hydroxylated MgO(111) surface with 13.1 bridging OH groups per nm², surface Mg atom (bonded to 5 O, and to O of the adsorbate; 1.1 Å below the adsorbate-free surface's top heavy atom; one of 3 alike) beside reacted atomic O (turned into HO2 (with OH from the slab, on Mg)), surface coverage 1.09 nm⁻²
functional: PBEsol ΔSCF on r2SCAN+rVV10 geometries
remark: its calibration, in a metal, may not carry over; other products may be lower
core-level Mg 2p3/2 binding energy (from the vacuum level of the adsorbate-free surface, calibrated to one measured line): 51.44 eV